compound  symmetry  functional  remark  result
Mg₃N₆TiZr₂  C2/m, No. 12  DFT-PBEsol  -  direction-averaged hole mass mh (harmonic mean) 0.459 m_e; Hill-averaged shear modulus GH 138.9 GPa; aggregate Young's modulus Y (VRH) 336.4 GPa; highest zone-center phonon frequency of the computed cell 656.7 1/cm; mixing energy relative to MgTiN₂ and MgZrN₂ in the R3̄m structure 21.56 meV/atom; Poisson's ratio (Voigt–Reuss–Hill average) 0.211
AlBiCaO₄  C2/m, No. 12  DFT-PBEsol  doubtful  direction-averaged hole mass mh (harmonic mean) 4.123 m_e
ordered Mg₀.₇₅Hg₀.₂₅O  Pmmm, No. 47  mBJ  -  direction-averaged hole mass mh (harmonic mean) 1.118 m_e
CdMgMoO₆Zn  R3, No. 146  EV93  -  direction-averaged hole mass mh (harmonic mean) 2.045 m_e
Au₂Ga₂SSe₃  Pm, No. 6  DFT (LDA)  -  direction-averaged hole mass mh (harmonic mean) 0.534 m_e
Ba4Mg2Sb3As  Cm  mBEEF  -  direction-averaged hole mass mh (harmonic mean) 0.445 m_e
GaVO4  Fd-3m  DFT-r2SCAN  -  direction-averaged hole mass mh (harmonic mean) 1.877 m_e
Na2CuNbS4  I-42m  DFT-PBEsol  doubtful  direction-averaged hole mass mh (harmonic mean) 1.520 m_e
BrO₄Sc₃  P4/mmm, No. 123  DFT-r2SCAN  doubtful  direction-averaged hole mass mh (harmonic mean) 0.955 m_e
As₄Ga₃In₂P  Cm, No. 8  DFT-HSE06  -  direction-averaged hole mass mh (harmonic mean) 0.132 m_e; mixing energy relative to Ga₅As₄P and In₅As₄P in the Imm2 structure 18.08 meV/atom
AuAlS2  R-3m  MN15-L  -  direction-averaged hole mass mh (harmonic mean) 0.651 m_e
ClF₅Fr₂GaNa  I4mm, No. 107  N12  doubtful  direction-averaged hole mass mh (harmonic mean) 1.163 m_e
K2ZrH6  P-62m  DFT-PBEsol  -  direction-averaged hole mass mh (harmonic mean) 2.704 m_e; Hill-averaged shear modulus GH 23.69 GPa; aggregate Young's modulus Y (VRH) 58.83 GPa; C11 66.92 GPa; C12 22.98 GPa
LaS₂Te₂Tl₂Y  P2/m, No. 10  DFT-r2SCAN  -  direction-averaged hole mass mh (harmonic mean) 0.263 m_e; highest zone-center phonon frequency of the computed cell 223.2 1/cm
O₆PbSnTi₂  I4mm, No. 107  mBJ  -  direction-averaged hole mass mh (harmonic mean) 0.797 m_e
AsGa₄P₂Sb  I4̄, No. 82  DFT-PBEsol  -  direction-averaged hole mass mh (harmonic mean) 0.143 m_e; Hill-averaged shear modulus GH 43.98 GPa; aggregate Young's modulus Y (VRH) 109.3 GPa; C11 112.8 GPa; C12 49.89 GPa
AuLiMoO₄  I4̄, No. 82  PBEsol+U  doubtful  direction-averaged hole mass mh (harmonic mean) 2.869 m_e
CdS₃SeZn₃  R3m, No. 160  mBJ  -  direction-averaged hole mass mh (harmonic mean) 0.580 m_e
Bi₂Ge₂S₅  P3̄m1, No. 164  DFT-HSE06  doubtful  direction-averaged hole mass mh (harmonic mean) 0.378 m_e
Cd₃S₄SeZn₂  Cm, No. 8  DFT-PBEsol  -  direction-averaged hole mass mh (harmonic mean) 0.284 m_e; Hill-averaged shear modulus GH 22.19 GPa; aggregate Young's modulus Y (VRH) 59.77 GPa; Poisson's ratio (Voigt–Reuss–Hill average) 0.346; polycrystalline P-wave velocity 4.402 km/s
In₂N₄ScY  Pmm2, No. 25  DFT-r2SCAN  doubtful  direction-averaged hole mass mh (harmonic mean) 0.662 m_e
Al2Si2O7  C2/m  r²SCAN+D4  doubtful  direction-averaged hole mass mh (harmonic mean) 1.966 m_e
ErAlO3  R-3c  TASK  doubtful  direction-averaged hole mass mh (harmonic mean) 3.667 m_e
Mg3PbSe4  Pmmm  DFT-PBEsol  -  direction-averaged hole mass mh (harmonic mean) 0.272 m_e; Hill-averaged shear modulus GH 35.67 GPa; aggregate Young's modulus Y (VRH) 89.47 GPa; Poisson's ratio (Voigt–Reuss–Hill average) 0.254; polycrystalline P-wave velocity 4.449 km/s